HoSeF (Pnma, no. 62) | r2SCAN | avg. Bader charge (Ho) 2.10 e | avg. Bader charge (Se) -1.28 e | avg. Bader charge (F) -0.82 e
cobalt rhodium chloride Co2RhCl8 (C2/m, no. 12) | r²SCAN+U+rVV10 | avg. Bader charge (Co) 1.26 e | avg. Bader charge (Rh) 1.13 e | avg. Bader charge (Cl) -0.46 e
Pd8Te2Se (C2/m, no. 12) | r2SCAN | avg. Bader charge (Pd) -0.06 e | avg. Bader charge (Te) 0.34 e | avg. Bader charge (Se) -0.17 e
Mg-Ag-In compound MgAg8In2 (C2/m, no. 12) | r2SCAN | avg. Bader charge (Mg) 1.57 e | avg. Bader charge (Ag) -0.28 e | avg. Bader charge (In) 0.35 e
K2CdMnBr6 (P21/c) | r²SCAN+U+rVV10 | avg. Bader charge (K) 0.85 e | avg. Bader charge (Cd) 1.10 e | avg. Bader charge (Mn) 1.37 e | avg. Bader charge (Br) -0.69 e
Cu-Al compound CuAl (P6/mmm, no. 191) | r2SCAN | avg. Bader charge (Cu) -1.43 e | avg. Bader charge (Al) 1.43 e
Gd-V-Al compound GdV2Al20 (Fd-3m, no. 227) | r2SCAN | avg. Bader charge (Gd) 1.27 e | avg. Bader charge (V) -0.40 e | avg. Bader charge (Al) -0.02 e
potassium gallium bismuth hydride KGaBiH (P3m1, no. 156) | r²SCAN+rVV10 | avg. Bader charge (K) 0.79 e | avg. Bader charge (Ga) 0.34 e | avg. Bader charge (Bi) -0.62 e | avg. Bader charge (H) -0.51 e
MgCo2Ga2 (P4/m) | r2SCAN | avg. Bader charge (Mg) 1.57 e | avg. Bader charge (Co) -0.59 e | avg. Bader charge (Ga) -0.20 e
radium yttrium plutonium oxide Ra2YPuO6 (Fm-3m, no. 225) | r²SCAN+U | avg. Bader charge (Ra) 1.61 e | avg. Bader charge (Y) 2.21 e | avg. Bader charge (Pu) 2.56 e | avg. Bader charge (O) -1.33 e
TiP-type HfP | r2SCAN | avg. Bader charge (Hf) 1.76 e | avg. Bader charge (P) -1.76 e
rubidium scandium hafnium telluride Rb3Sc2HfTe6 (C2/m, no. 12) | r²SCAN+rVV10 | avg. Bader charge (Rb) 0.76 e | avg. Bader charge (Sc) 1.67 e | avg. Bader charge (Hf) 1.83 e | avg. Bader charge (Te) -1.24 e
CsCd4As3 (R-3m) | r²SCAN+rVV10 | avg. Bader charge (Cs) 0.73 e | avg. Bader charge (Cd) 0.51 e | avg. Bader charge (As) -0.93 e
Ni(BF4)2 (C2/c, no. 15) | r²SCAN+U+rVV10 | avg. Bader charge (Ni) 1.53 e | avg. Bader charge (B) 2.52 e | avg. Bader charge (F) -0.82 e
Li4DyTm3S8 (R-3m) | r2SCAN | avg. Bader charge (Li) 0.91 e | avg. Bader charge (Dy) 1.94 e | avg. Bader charge (Tm) 1.97 e | avg. Bader charge (S) -1.44 e
ScPt2Zn2Ga2 (R-3m) | r2SCAN | avg. Bader charge (Sc) 1.58 e | avg. Bader charge (Pt) -1.49 e | avg. Bader charge (Zn) 0.24 e | avg. Bader charge (Ga) 0.46 e